| Formula | Symmetry | Case | Method | Remark | Unpaired-electron count n$_{unp}$ at a net charge of +2 | Unpaired-electron count n$_{unp}$ at a net charge of +1 | Unpaired-electron count n$_{unp}$ at a net charge of 0 |
|---|---|---|---|---|---|---|---|
| La$_{2}$W$_{2}$O$_{9}$ | P$\bar{1}$, no. 2 | O vacancy, Wyckoff 2i, at 0.18 0.53 0.9 in direct coordinates | r2SCAN with HSE06 band edges | further charges may be stable | 0.00 | 1 | 0.00 |